Computed values

The (Au_Si + Cr_i) complex in elemental silicon (charge +1, spin 1, about C3v symmetry, nucleus: Au with 4 Si at 2.36 to 2.49 Å and 1 Cr at 2.59 Å, part of the defect, 2.59 Å from the atom with the most spin) was studied in HSE06 hybrid DFT (remark: transition-metal guests' couplings missed their lab check; may be spin-contaminated; rough, as it's sensitive to the k-mesh; the orbital term is left out, and may be large), where its principal component of the ¹⁹⁷Au HFC tensor with the smallest absolute value equals -9.65 MHz, its ¹⁹⁷Au principal hyperfine coupling constant of intermediate magnitude equals -9.82 MHz, its ¹⁹⁷Au principal hyperfine coupling constant of largest magnitude equals -9.82 MHz and its core-polarization contribution to the isotropic ¹⁹⁷Au hyperfine coupling equals 1.30 MHz.